Formula	Space group	System	Functional	Computed energy band gap [eV]
Si2SO3	#9	P1-type order, 54% pairs of dissimilar atoms	DSH	7.8
Mg2Ge2P3As	#5	-	PBEsol+D3	1.3